First-principles data

At the r²SCAN+rVV10 level, a (111)-oriented surface of TiTe4 (P4/mcc) shows a work function Φ of 4.8 eV. According to r2SCAN meta-GGA, a (01-15)-oriented surface of Sc3Ni7B2 (R-3m) (no spin) has a work function Φ of 3.8 eV. According to r²SCAN+rVV10, a (110)-oriented surface of V2MoRu (Fm-3m) has a work function Φ of 4.8 eV. At the r2SCAN meta-GGA level, the (11-26) surface of Pt2Sb3 (R-3) shows a work function Φ of 4.7 eV.